amorphous-phase InGaZnO₄, O vacancy holding one H (charge 0; as H on metal; the missing O was bonded to 2 In and 1 Zn; nearest metals In at 1.9 Å, In at 2.2 Å, Zn at 2.4 Å, Ga at 3.4 Å and Ga at 3.6 Å) by DFT (r2SCAN) (remark: not checked against measurements; a learned potential made the glass; it may ionize in a larger cell; this form is never the stable one in HSE06) -> overall ESR hyperfine broadening from In, Ga and H nuclei (standard deviation σ) 538.1 mT, overall ESR hyperfine broadening from In, Ga and H nuclei (standard deviation σ, single dominant nucleus excluded) 137.7 mT, participation ratio (PR) of the spin density as a fraction of a roughly 170-atom cell 0.044